We ran DFT (r2SCAN) on Hf4GaC2Se (P-6m2) and found that its interband ε2 (3 eV) is 9.4 and its interband ε2 (5 eV) is 9.2.
When SnRhRuMn (F4̄3m) is calculated with DFT (r2SCAN), the interband ε2 (3 eV) is 17 and the interband ε2 (5 eV) is 8.7.
When CaPd2PtB (P4mm) is calculated with DFT (r2SCAN), the interband ε2 (0.5 eV) is 37, the interband ε2 (0.75 eV) is 18, the interband ε2 (1 eV) is 19, the interband ε2 (1.25 eV) is 25, the interband ε2 (1.5 eV) is 22 and the interband ε2 (2 eV) is 21.
When Tm4Os7Ge6 (Im-3m) is calculated with DFT (r2SCAN), the interband ε2 (3 eV) is 12 and the interband ε2 (5 eV) is 13.